Simulation summary

Crystal & Space group & Method & Bulk modulus [GPa] \\
\hline
MnCo intermetallic & Pm-3m & DFT (r2SCAN) & 206 \\
yttrium hafnium nitride (Y2Hf2N3) & R-3m & DFT (r2SCAN) & 180 \\
BaHfN2 & P63/mmc & r²SCAN+rVV10 & 161 \\
BaPtAl intermetallic & P4/nmm & DFT (r2SCAN) & 15 \\